ZnMo3S4 (zinc molybdenum sulfide) (P1, #1); r2SCAN; crystal density: 5.62 g/cm3; formation energy with respect to competing phases: 12 meV atom⁻¹; cohesive energy per atom: 4.56 eV/atom
intermetallic TiBeGa (P63/mmc, #194); r2SCAN; crystal density: 5.31 g/cm3; formation energy with respect to competing phases: 6 meV atom⁻¹; cohesive energy per atom: 4.19 eV/atom; DOS at the Fermi level: 0.37 per eV per atom
PtGaAl (F-43m); r2SCAN; theoretical band gap: 0.00 eV
millerite-type NiSe, (11-20)-oriented surface, slab: large; r2SCAN; COOH adsorption energy using the regularized-restored SCAN (r²SCAN) functional: -0.71 eV; HCOO adsorption energy using the regularized-restored SCAN (r²SCAN) functional: -1.74 eV; r2SCAN adsorption energy difference (COOH minus HCOO): 1.030 eV
Al2(CN2)3 (R-3c, #167); HSE06; total magnetic moment per atom: 0.00 Bohr magnetons per atom
Zr4Se5 (I4/m); r2SCAN; crystal density: 6.50 g/cm3; formation energy with respect to competing phases: 127 meV atom⁻¹; cohesive energy per atom: 5.38 eV/atom; DOS at the Fermi level: 0.53 per eV per atom
RuTa2O6 (ruthenium tantalum oxide) (P42/mnm, #136); r²SCAN+U; total magnetic moment per atom: 0.00 Bohr magnetons per atom
intermetallic Ta2NiOs3Rh2 (P-4m2, #115), (113)-oriented surface, NM calculation; r2SCAN; WF: 4.67 eV
SrY2Zr6N9 (strontium yttrium zirconium nitride) (P-3m1, #164); r2SCAN; total magnetic moment per atom: 0.00 Bohr magnetons per atom
intermetallic ZrRh2Pd2 (Cmmm, #65), (010)-oriented surface; r2SCAN; WF: 4.40 eV
Cs16TlAg8Bi7Br48 (Fm-3m, #225); HSEsol; cell volume per atom: 34.9 Å³ per atom
Ti2Nb2N5 (titanium niobium nitride) (Cmcm, #63); PBEsol; crystal density: 6.18 g/cm3; DOS at the Fermi level: 0.22 per eV per atom
Rb2GaO2F (Pna21, #33); r2SCAN; cell volume per atom: 19.7 Å³ per atom
intermetallic ScCo2Al (Fm-3m, #225); r2SCAN; formation energy from the elements: -0.42 eV/atom
Co3BeSi2P2 (R-3m, #166); r2SCAN; shear modulus of elasticity: 76 GPa; elastic modulus: 200 GPa
MgF2 (magnesium fluoride) (P-3m1, #164), (0001)-oriented surface; r²SCAN+rVV10; ionization potential: 10.09 eV
Rb2Sn2O3 (rubidium tin oxide) (I213, #199), (301)-oriented surface; r2SCAN (remark: may be polar); γ_surf: 0.55 J/m²
intermetallic YZrOs4 (P63mc, #186), (20-23)-oriented surface; r2SCAN; γ_surf: 2.60 J/m²
VCoB3 (Cmcm), (170) surface, no spin; PBEsol; γ_surf: 3.13 J/m²
Cu27Se16 (copper selenide) (Pmm2, #25); r2SCAN; shear modulus of elasticity: 21 GPa; elastic modulus: 59 GPa
La2AuSb4 (lanthanum gold antimonide) (P-4m2, #115), point defect V(Sb)⁰; r2SCAN; total magnetic moment difference (cell with one vacancy minus perfect cell): 0.00 μB
Ca15Ag16Zn(PO4)16 (P1); r2SCAN; cell volume per atom: 12.3 Å³ per atom
K2Zn2HfSeS4 (C2/c, #15); r2SCAN; theoretical band gap: 0.84 eV
Mg4ZnO5 (magnesium zinc oxide) (Cmc21, #36); HSE06; formation energy from the elements: -2.48 eV/atom
W3MoN6 (tungsten molybdenum nitride) (P63/mcm, #193); PBEsol; total magnetic moment per atom: 0.00 Bohr magnetons per atom
intermetallic Ni3Pt13Cu2 (P-31m, #162); r2SCAN; formation energy from the elements: -0.12 eV/atom
CaHg3Cd3O6(OH)Cl (C2/m, #12), (001)-oriented surface, against: GaN; band alignment (HSE06, as a correction to r²SCAN+rVV10); HSE06 CBO vs. GaN: -4.23 eV; HSE06 hole injection barrier from GaN: 2.69 eV; HSE06 limiting barrier height for carriers from GaN: -4.23 eV
Cu3Al4PS6 (R3, #146); the study of doping limits (r²SCAN, against HSE06's band edges); p-type doping limit relative to the valence band maximum: 0.50 eV; n-type doping limit below the conduction band minimum: 1.21 eV; lesser of the p-type doping limit above EV and the n-type doping limit below EC: 0.50 eV
Tl2Ge5S6 (P21, #4); HSE06; theoretical band gap: 0.63 eV
CdZn36Mn2PtTe40 (P1); r2SCAN; total magnetic moment per atom: 0.00 Bohr magnetons per atom
Ta2Se (P4/nmm); rev-vdW-DF2; formation energy from the elements: -0.46 eV/atom
thortveitite-type In2Ge2O7 (C2/m), (132) surface; r²SCAN+rVV10; γ_surf: 1.35 J/m²